Simulation summary

MoWB₄ in R3m (1 + 1 superlattice) was studied in r²SCAN+rVV10, where its average DOS within approximately ±0.4 eV of the Fermi level equals 0.276 states/eV per atom.
Within SCAN+rVV10, Ta₃Ti₃Ge₂ in R32 (1 + 1 superlattice) is found to have an average DOS within approximately ±0.4 eV of the Fermi level of 1.155 states/eV per atom.
ReMoB₂ in P2/c (2 + 2 superlattice) was studied in TM, where its average DOS within approximately ±0.4 eV of the Fermi level equals 0.505 states/eV per atom.
V2Ru3Ir3 in R-3m (2 + 2 superlattice) was studied in r²SCAN+SOC, where its average DOS within approximately ±0.4 eV of the Fermi level equals 0.780 states/eV per atom.
Within LDA+SOC, A15 V₃Pt in Pm3̄n is found to have an average DOS within approximately ±0.4 eV of the Fermi level of 1.273 states/eV per atom.
Within DFT-r2SCAN, AlB2-type niobium diboride is found to have an average DOS within approximately ±0.4 eV of the Fermi level of 0.332 states/eV per atom, a Voigt–Reuss–Hill shear modulus of 211.3 GPa, a VRH-averaged elastic modulus E of 512.2 GPa, a second-order elastic constant C11 of 610.6 GPa, a second-order elastic constant C12 of 122.0 GPa and a second-order elastic constant C13 of 192.0 GPa. In the lab, it shows a Young's modulus of 630 GPa.
Within OFR2, MnPtNi₆ in P4/mmm (1 + 1 superlattice) is found to have an average DOS within approximately ±0.4 eV of the Fermi level of 1.260 states/eV per atom, a spin polarization around the Fermi energy of -29.86 % and a largest on-site spin moment of 3.344 μB.
Within DFT-HSE06, Co₂AgAl in P4/mmm is found to have an average DOS within approximately ±0.4 eV of the Fermi level of 0.347 states/eV per atom, a spin polarization around the Fermi energy of -27.81 % and a largest on-site spin moment of 1.834 μB.
Within DFT-r2SCAN, LuScNi₂Al₄ in Amm2 (1 + 1 superlattice) is found to have an average DOS within approximately ±0.4 eV of the Fermi level of 0.404 states/eV per atom.
Within SCAN+rVV10, rutile niobium(IV) oxide in P4₂/mnm is found to have an average DOS within approximately ±0.4 eV of the Fermi level of 0.428 states/eV per atom.
Within DFT-r2SCAN, ZrTaC₂ in R3̄m (1 + 1 superlattice) is found to have an average DOS within approximately ±0.4 eV of the Fermi level of 0.261 states/eV per atom, a Voigt–Reuss–Hill shear modulus of 208.4 GPa, a VRH-averaged elastic modulus E of 502.2 GPa, a ν (Hill average) of 0.205, a speed of sound (longitudinal, polycrystalline) of 7.396 km s⁻¹ and a vt (polycrystal) of 4.508 km s⁻¹.
MnCoRu₄Sb₂ in P4/mmm (2 + 2 superlattice) was studied in DFT-r2SCAN (remark: not the ground state), where its average DOS within approximately ±0.4 eV of the Fermi level equals 0.578 states/eV per atom, its spin polarization around the Fermi energy equals 49.76 % and its largest on-site spin moment equals 3.685 μB.